LaGdIn6 in P4/mmm, tetragonal, 155Gd Mössbauer effect by r2SCAN -> Gd IS (vs. SmPd3 source) 0.60 mm/s, Gd quadrupole interaction eQV_zz -1.02 mm/s, EFG tensor eigenvalue Vzz for Gd -2.33 ×10²¹ V/m², electric field gradient asymmetry η at the gadolinium nucleus 0.10
K4GdNp3O12 in C2/m, monoclinic, 155Gd Mössbauer effect by r2SCAN -> Gd IS (vs. SmPd3 source) 0.50 mm/s, Gd quadrupole interaction eQV_zz 1.08 mm/s, EFG tensor eigenvalue Vzz for Gd 2.45 ×10²¹ V/m², electric field gradient asymmetry η at the gadolinium nucleus 0.45
Gd2SCl4 in C2/c, monoclinic, 155Gd Mössbauer effect by r2SCAN -> Gd IS (vs. SmPd3 source) 0.60 mm/s, Gd quadrupole interaction eQV_zz 4.50 mm/s, EFG tensor eigenvalue Vzz for Gd 10.2 ×10²¹ V/m², electric field gradient asymmetry η at the gadolinium nucleus 0.82
GdCrSO6 in P-31c, trigonal, 155Gd Mössbauer effect by r2SCAN -> Gd IS (vs. SmPd3 source) 0.56 mm/s, Gd quadrupole interaction eQV_zz -6.45 mm/s, EFG tensor eigenvalue Vzz for Gd -14.7 ×10²¹ V/m², electric field gradient asymmetry η at the gadolinium nucleus 0.00
RbGdCuTe3 in Cmcm, orthorhombic, 155Gd Mössbauer effect by r²SCAN+rVV10 -> Gd IS (vs. SmPd3 source) 0.51 mm/s, Gd quadrupole interaction eQV_zz -1.34 mm/s, EFG tensor eigenvalue Vzz for Gd -3.04 ×10²¹ V/m², electric field gradient asymmetry η at the gadolinium nucleus 0.42
GdCuGe in P6_3/mmc, hexagonal, 155Gd Mössbauer effect by r2SCAN -> Gd IS (vs. SmPd3 source) 0.51 mm/s, Gd quadrupole interaction eQV_zz -0.99 mm/s, EFG tensor eigenvalue Vzz for Gd -2.24 ×10²¹ V/m², electric field gradient asymmetry η at the gadolinium nucleus 0.00
GdI4 in C2/m, 155Gd Mössbauer spectrum by r²SCAN+rVV10 -> Gd IS (vs. SmPd3 source) 0.53 mm/s, Gd quadrupole interaction eQV_zz 0.33 mm/s, EFG tensor eigenvalue Vzz for Gd 0.74 ×10²¹ V/m², electric field gradient asymmetry η at the gadolinium nucleus 0.74
La3GdZr4O14 in R-3m, rhombohedral, 155Gd Mössbauer effect by r2SCAN -> Gd IS (vs. SmPd3 source) 0.64 mm/s, Gd quadrupole interaction eQV_zz -12.46 mm/s, EFG tensor eigenvalue Vzz for Gd -28.3 ×10²¹ V/m², electric field gradient asymmetry η at the gadolinium nucleus 0.00
GdYV2O8 in I-4m2, tetragonal, 155Gd Mössbauer effect by r2SCAN -> Gd IS (vs. SmPd3 source) 0.59 mm/s, Gd quadrupole interaction eQV_zz 3.36 mm/s, EFG tensor eigenvalue Vzz for Gd 7.63 ×10²¹ V/m², electric field gradient asymmetry η at the gadolinium nucleus 0.00
GdCoC2 in Amm2, orthorhombic, 155Gd Mössbauer effect by r2SCAN -> Gd IS (vs. SmPd3 source) 0.52 mm/s, Gd quadrupole interaction eQV_zz -2.76 mm/s, EFG tensor eigenvalue Vzz for Gd -6.26 ×10²¹ V/m², electric field gradient asymmetry η at the gadolinium nucleus 0.60
GdSbSe in P4/nmm, tetragonal, 155Gd Mössbauer effect by r²SCAN+rVV10 -> Gd IS (vs. SmPd3 source) 0.64 mm/s, Gd quadrupole interaction eQV_zz -0.72 mm/s, EFG tensor eigenvalue Vzz for Gd -1.63 ×10²¹ V/m², electric field gradient asymmetry η at the gadolinium nucleus 0.04
GdZn12 in I4/mmm, tetragonal, 155Gd Mössbauer effect by r2SCAN -> Gd IS (vs. SmPd3 source) 0.61 mm/s
BaGdCuTe3 in Cmcm, 155Gd Mössbauer spectrum by r²SCAN+rVV10 -> Gd IS (vs. SmPd3 source) 0.57 mm/s, Gd quadrupole interaction eQV_zz -0.78 mm/s, EFG tensor eigenvalue Vzz for Gd -1.77 ×10²¹ V/m², electric field gradient asymmetry η at the gadolinium nucleus 0.40
FrGdZnSe3 in Cmcm, orthorhombic, 155Gd Mössbauer effect by r²SCAN+rVV10 -> Gd IS (vs. SmPd3 source) 0.51 mm/s, Gd quadrupole interaction eQV_zz 2.44 mm/s, EFG tensor eigenvalue Vzz for Gd 5.53 ×10²¹ V/m², electric field gradient asymmetry η at the gadolinium nucleus 0.30
Cs2NaGdI6 in Fm-3m, cubic, 155Gd Mössbauer effect by r²SCAN+rVV10 -> Gd IS (vs. SmPd3 source) 0.53 mm/s, Gd quadrupole interaction eQV_zz 0.00 mm/s
GdGa6 in P4/nbm, tetragonal, 155Gd Mössbauer effect by r2SCAN -> Gd IS (vs. SmPd3 source) 0.65 mm/s, Gd quadrupole interaction eQV_zz -1.55 mm/s, EFG tensor eigenvalue Vzz for Gd -3.52 ×10²¹ V/m², electric field gradient asymmetry η at the gadolinium nucleus 0.00